Calculated properties

According to PBE+D3(BJ), a neutral vacancy on the O sublattice in GeO2 (germanium oxide) (Pa-3) (supercell of 24 atoms, under oxygen-rich conditions) (remark: doubtful: it includes the strain energy of another functional's geometry) has an E_form of 4.11 eV.